Computed values

Formula & Symmetry & Case & Method & Remark & Result \\
\hline
HfSiC$_{2}$ & P6$_{3}$mc, no. 186 & antimony-on-silicon substitution (SbSi) (site 2 of 2), 1 in every 12 substituted & GGA-PBEsol & doubtful & substitution energy 1.91 eV \\
CsBiSTe & R3m, no. 160 & neutral sulfur-site vacancy (VS), relative to the pure elements, supercell of 28 atoms & GGA-PBEsol & - & defect formation energy 2.31 eV \\
Cs2Co3S4 & C2/m & Rb substituting for Cs, 1 in 8 & r2SCAN+rVV10 & - & net spin moment of the cell 36 μB; largest spin moment on one atom 2.497 μB \\
ordered Ta$_{0.5}$Nb$_{0.5}$N & P321, no. 150 & arsenic-on-nitrogen substitution (AsN) (next to 2 Nb and 3 Ta), 1 in every 18 substituted & GGA-PBEsol & - & substitution energy 5.82 eV \\
ZrSeHI & R3m, no. 160 & nanosheet, 1 layer thick & HLE16 & doubtful & ionization energy 6.05 eV \\
SrCo$_{4}$Ge$_{6}$ & - & (001) thin film, thickness ≈ 8 Å, indices referred to the ordered cell & r2SCAN meta-GGA & - & electron affinity 4.36 eV \\
Ba$_{2}$CuO$_{3}$ & Immm, no. 71 & sulfur-on-oxygen substitution (SO) (next to 2 Cu), 1 in every 15 substituted & DFT-LDA & doubtful: it includes the strain energy of another functional's geometry & substitution energy 2.74 eV \\
Ta$_{2}$Al & - & (101) thin film, about 10 Å thick, with boron in place of the outermost aluminum & GGA-PBEsol & - & work function 3.74 eV \\
Sr$_{2}$NiO$_{3}$Cl & - & (100) thin film, about 8 Å thick, with manganese in place of the outermost nickel & r2SCAN meta-GGA & - & largest spin moment on one atom 3.171 μB \\
La5Ir2Zn5 & C2/m & - & r2SCAN meta-GGA & - & calculated band gap 0.00 eV \\
Ti$_{4}$FePd$_{3}$ & P4/mmm, no. 123 & - & EAM (force field) & - & lowest optical phonon at the zone centre (negative if imaginary) 60.38 cm⁻¹ \\
Ni$_{2}$AgAl$_{3}$ & P3m1, no. 156 & neutral nickel-on-silver antisite (NiAg), 24-atom supercell & GGA-PBEsol & - & density of states within about 0.4 eV of the Fermi level 0.527 states/eV per atom \\